formula, functional, remark, result
I4/mcm Ta5Si3(110) on Pnnm FeAs2(010), r²SCAN+rVV10 with HSE06 band edges, this method failed a lab check: a barrier's change between two metals on one substrate, electron barrier height 0.34 eV; hole barrier height 0.99 eV
Mo(110) on LaScO3(100) (orthorhombic perovskite structure), r²SCAN+rVV10 with HSE06 band edges, -, electron barrier height 1.61 eV
VPt/aluminum nitride (0001) contact, r²SCAN with HSE06 band edges, this method failed its lab check, electron barrier height 3.21 eV; hole barrier height 2.40 eV
Y2Au/aluminum antimonide (001) contact, r²SCAN with HSE06 band edges, this method failed its lab check, electron barrier height 0.27 eV; hole barrier height 1.30 eV
zinc (0001) bonded to alumina (01−12) (corundum structure), r²SCAN+rVV10 with HSE06 band edges, -, electron barrier height 3.47 eV
WIr/In2AsP (001) contact, r²SCAN with HSE06 band edges, this method failed its lab check, electron barrier height 0.16 eV; hole barrier height 0.59 eV
cubic tetrairon nitride (111) contact on cubic rubidium sulfide (111), r²SCAN+rVV10 with HSE06 band edges, this method failed a lab check: a barrier's change between two metals on one substrate, electron barrier height 2.45 eV; hole barrier height 0.51 eV
4H-SiC with an amorphous Ta0.9Al0.1O2.4 overlayer, r²SCAN with hybrid band edges, a learned potential made the glass; this method failed a lab check: barrier for electrons, electron tunneling barrier 0.238 eV
TaPt2 on 4H-SiC(0001), r²SCAN with HSE06 band edges, this method failed its lab check, electron barrier height 1.47 eV; hole barrier height 1.67 eV
monolayer SnS2 on Td-MoTe2, r²SCAN+rVV10 with HSE06 band edges, "this method failed a lab check: a barrier's change between two contacts, against spectra", electron barrier height 0.268 eV; hole barrier height 2.195 eV
CuZn(110) on YPO4(100) (zircon structure), r²SCAN+rVV10 with HSE06 band edges, -, electron barrier height 3.55 eV
tetragonal zirconium trialuminide (001) contact on hexagonal lanthanum fluoride selenide (10-10), r²SCAN+rVV10 with HSE06 band edges, this method failed a lab check: a barrier's change between two metals on one substrate, electron barrier height 0.53 eV; hole barrier height 1.92 eV